Calculated properties

According to PBE, Fe2OBr4 (space group P1) has a V/N of 42.0 Å³/atom.